SnGe2SiO8 (P2), neutral V_O (next to 1 Ge, 1 Si and 1 Sn), 24-atom cell by r2SCAN => theoretical widest gap near the Fermi level 2.412 eV, theoretical gap between filled and empty levels 2.412 eV
Lu2Zn17 (R-3m) by PBEsol => density of states within about 0.4 eV of the Fermi level 0.228 states/eV per atom
rhombohedral Sb (R-3m), (0001) surface, 14.7 Å film by PBE+SOC => work function 4.18 eV [measured: Sb (rhombohedral, R-3m): work function 4.55 eV]
BiTeI, Si substituting for Bi in a sheet, under +0.75% of biaxial strain in its plane, 25% Si by PBE => height between the outermost atoms 3.724 Å, mean distance from the doped site to its 6 nearest neighbours 3.036 Å, change in area per atom 0.000 %